1. the gas-phase reaction La(OH)3 → La(OH)2 + OH: PBE0-D3(BJ) r(La-O), leaving ligand, reactant geometry 2.148 Å, Wiberg-Mayer bond order to the leaving group (total) 1.01, relaxed stretching force constant of the bond being broken 235 N/m, total Bader charge of the departing ligand in the reactant complex -0.74 e, vertical electronic dissociation energy (unrelaxed fragments) 503 kJ mol⁻¹
2. the gas-phase reaction LaCp3(OH2) → LaCp3 + H2O: PBE0-D3(BJ) r(La-O), leaving ligand, reactant geometry 2.655 Å, Wiberg-Mayer bond order to the leaving group (total) 0.26, relaxed stretching force constant of the bond being broken 45 N/m, total Bader charge of the departing ligand in the reactant complex 0.01 e, vertical electronic dissociation energy (unrelaxed fragments) 62 kJ mol⁻¹
3. gas-phase reaction La(hfac)3 → La(hfac)2 + hfac, hfac: hexafluoroacetylacetonato: PBE0-D3(BJ) r(La-O), leaving ligand, reactant geometry 2.407 Å, Wiberg-Mayer bond order to the leaving group (total) 0.88, total Bader charge of the departing ligand in the reactant complex -0.79 e, vertical electronic dissociation energy (unrelaxed fragments) 573 kJ mol⁻¹